First-principles data

formula  symmetry  case  method  result
orthorhombic Al8Cu3Ti  C222, No. 21  -  AM05  average DOS within approximately ±0.4 eV of the Fermi level 0.411 states/eV per atom
ZrTaV4  Cm  -  DFT-PBEsol  average DOS within approximately ±0.4 eV of the Fermi level 1.472 states/eV per atom; energy difference ΔE with respect to the Pmma ordered configuration 2.786 meV per atom
tetragonal Fe2TeS6  P4_2/mnm, No. 136  at 20 GPa  DFT-PBEsol  average DOS within approximately ±0.4 eV of the Fermi level 0.631 states/eV per atom; spin polarisation near the Fermi level -11.31 %; largest atomic spin magnetic moment 0.841 Bohr magnetons
tetragonal Al4Ir2Fe  P4/mmm, No. 123  -  DFT-PBEsol  average DOS within approximately ±0.4 eV of the Fermi level 0.354 states/eV per atom; energy difference ΔE with respect to the I4/mmm ordered configuration -18.04 meV per atom